{"compound": "rhombohedral AsF₆Li", "space_group": "R3̄, No. 148", "system": "-3% uniaxial strain along [11-20], other dimensions held", "method": "DFT (LDA)", "energy relative to the unstrained cell [meV/atom]": 2.291, "uniaxial stress, positive in tension [GPa]": -2.470}